DFT results

Crystal  System  Functional  Remark  Infrared intensity per cell for polarization perpendicular to the surface [km/mol]
amorphous SiO₂ slab bearing 4.1 OH per square nanometer of surface  band of the twist of CH2 bonded to two C (mixed with the C-C stretch of CH2 bonded to C and N; rock of CH2 bonded to C and N; the lower in wavenumber of 2 such; one mode per cell) at the reacting site after the step O-H* + SiMe3(NC4H8) → O-SiMe2(NC4H8)* + CH4, 1.5 nm² cell  r2SCAN+rVV10  not checked against measurements; one small patch, and a learned potential made the glass; the product may have lower forms  0.7